First-principles data

## orthorhombic V2GeO [Cmmm, no. 65]
PBEsol results
maximum first-shell bond length around germanium: 2.612 angstrom

## tetragonal Rb2FBr [P4/mbm, no. 127], under uniaxial strain of +0.5% in the [100] direction
PBE results
electron effective mass m*: 0.42 mₑ